Calculated properties

amorphous In-Ga-Zn-O (In:Ga:Zn = 3:1:2), Ga atom (bonded to 4 O at 1.82 to 1.90 Å), quenched, defect-free, sample ID 3 | r2SCAN with semicore states (remark: such values missed their lab check; a learned potential made the glass) | ⁷¹Ga QCC (C_Q) -10.4 MHz
non-crystalline InGaZnO4, Ga atom (bonded to 4 O at 1.80 to 1.89 Å), quenched, defect-free, sample ID 6 | HSE06 on r2SCAN geometries (remark: such values missed their lab check; a learned potential made the glass) | ⁷¹Ga QCC (C_Q) -19.1 MHz
non-crystalline Ga2O3, Ga atom (bonded to 4 O; 2.48 Å from the defect) at interstitial H (charge +1; as a hydroxyl; nearest metals Ga at 2.5 Å, Ga at 2.6 Å, Ga at 2.9 Å, Ga at 3.0 Å and Ga at 3.3 Å) | HSE06 on r2SCAN geometries (remark: such values missed their lab check; a learned potential made the glass) | ⁷¹Ga QCC (C_Q) 22.3 MHz
amorphous In-Ga-Zn-O (In:Ga:Zn = 2:1:1), Ga atom (bonded to 4 O; 2.81 Å from the defect) at an O vacancy (charge 0; the missing O was bonded to 1 In and 2 Ga; nearest metals In at 1.5 Å, Ga at 1.7 Å, Ga at 2.8 Å, Zn at 3.2 Å and Zn at 3.3 Å) | r2SCAN (remark: such values missed their lab check; a learned potential made the glass; the sign means little, as η is near 1) | ⁷¹Ga QCC (C_Q) -13.8 MHz | electric field gradient asymmetry parameter 0.97
amorphous In-Ga-Zn oxide (In:Ga:Zn = 2:3:1), Ga atom (bonded to 4 O at 1.84 to 1.85 Å), defect-free, quenched sample 2 | HSE06 on r2SCAN geometries (remark: such values missed their lab check; a learned potential made the glass) | ⁷¹Ga QCC (C_Q) 11.2 MHz
amorphous In-Ga-Zn-O (In:Ga:Zn = 2:2:1), Ga atom (bonded to 4 O; 3.74 Å from the defect) at interstitial H (charge -1; as H on metal; nearest metals Zn at 1.6 Å, In at 2.3 Å, In at 2.6 Å, Ga at 3.4 Å and In at 3.6 Å) | LAK on r2SCAN geometries (remark: such values missed their lab check; a learned potential made the glass; usually not the lowest form at this charge) | ⁷¹Ga QCC (C_Q) 20.3 MHz
amorphous GaZnO_x (Ga/Zn = 2/1), Ga atom (bonded to 5 O; 3.54 Å from the defect) at interstitial H (charge -1; as H on metal; nearest metals Zn at 1.6 Å, Zn at 1.7 Å, Zn at 2.4 Å, Zn at 2.8 Å and Ga at 3.5 Å) | r2SCAN (remark: such values missed their lab check; a learned potential made the glass; usually not the lowest form at this charge; includes a lasting rearrangement of the glass) | ⁷¹Ga QCC (C_Q) -16.1 MHz | electric field gradient asymmetry parameter 0.64
amorphous In-Ga-Zn-O (In:Ga:Zn = 1:2:1), Ga atom (bonded to 4 O at 1.81 to 1.87 Å), quenched, defect-free, sample ID 3 | HSE06 on r2SCAN geometries (remark: such values missed their lab check; a learned potential made the glass) | ⁷¹Ga QCC (C_Q) 21.0 MHz
amorphous In-Ga-Zn-O (In:Ga:Zn = 3:1:1), Ga atom (bonded to 4 O; 3.76 Å from the defect) at an O vacancy (charge +2; the missing O was bonded to 2 In and 2 Zn; nearest metals Zn at 2.2 Å, Zn at 2.7 Å, In at 2.9 Å, Ga at 3.1 Å and Ga at 3.1 Å) | LAK on r2SCAN geometries (remark: such values missed their lab check; a learned potential made the glass) | ⁷¹Ga QCC (C_Q) 23.1 MHz
amorphous InGaO_x (In/Ga = 3/1), Ga atom (bonded to 5 O; to 4 O without the defect; 3.01 Å from the defect) at interstitial H (charge -1; as a hydroxyl; nearest metals Ga at 2.5 Å, In at 2.6 Å, In at 2.9 Å, Ga at 3.0 Å and In at 3.1 Å) | HSE06 on r2SCAN geometries (remark: such values missed their lab check; a learned potential made the glass; metals trap two of the electrons, and in HSE06 such forms are almost never as stable as charge +1) | ⁷¹Ga QCC (C_Q) 10.1 MHz
amorphous In-Ga-Zn oxide (In:Ga:Zn = 10:1:1), Ga atom (bonded to 4 O at 1.79 to 1.86 Å), defect-free, quenched sample 1 | r2SCAN (remark: such values missed their lab check; a learned potential made the glass) | ⁷¹Ga QCC (C_Q) -18.5 MHz | electric field gradient asymmetry parameter 0.52
amorphous In-Ga-Zn-O (In:Ga:Zn = 1:3:2), Ga atom (bonded to 4 O at 1.81 to 1.87 Å) (the lower in coupling of 2 such), quenched, defect-free, sample ID 4 | r2SCAN (remark: such values missed their lab check; a learned potential made the glass) | ⁷¹Ga QCC (C_Q) -11.1 MHz | electric field gradient asymmetry parameter 0.76
amorphous In-Ga-Zn oxide (In:Ga:Zn = 1:1:2), Ga atom (bonded to 4 O; 3.14 Å from the defect) at an O vacancy (charge +2; the missing O was bonded to 1 Ga and 2 Zn; nearest metals Zn at 1.9 Å, Zn at 2.1 Å, Ga at 2.6 Å, Ga at 3.1 Å and Zn at 3.2 Å) | r2SCAN (remark: such values missed their lab check; a learned potential made the glass) | ⁷¹Ga QCC (C_Q) 16.0 MHz | electric field gradient asymmetry parameter 0.49
amorphous GaZnO_x (Ga/Zn = 1/5), Ga atom (bonded to 4 O at 1.82 to 1.91 Å), quenched, defect-free, sample ID 1 | r2SCAN with semicore states (remark: such values missed their lab check; a learned potential made the glass) | ⁷¹Ga QCC (C_Q) 19.8 MHz
amorphous In-Ga-Zn-O (In:Ga:Zn = 4:2:3), Ga atom (bonded to 5 O at 1.89 to 2.10 Å), quenched, defect-free, sample ID 5 | r2SCAN with semicore states (remark: such values missed their lab check; a learned potential made the glass; the sign means little, as η is near 1) | ⁷¹Ga QCC (C_Q) 9.8 MHz
amorphous GaZnO_x (Ga/Zn = 1/1), Ga atom (with a share of the trapped electrons; neighbours O at 1.88, 1.90 and 1.94 Å; nearest metal Ga at 2.36 Å; 1.5 Å from the defect) at an O vacancy (charge 0; the missing O was bonded to 3 Ga; nearest metals Ga at 1.5 Å, Ga at 1.7 Å, Ga at 2.7 Å, Zn at 3.1 Å and Zn at 3.2 Å) | HSE06 on r2SCAN geometries (remark: such values missed their lab check; a learned potential made the glass) | ⁷¹Ga QCC (C_Q) -29.4 MHz | electric field gradient asymmetry parameter 0.70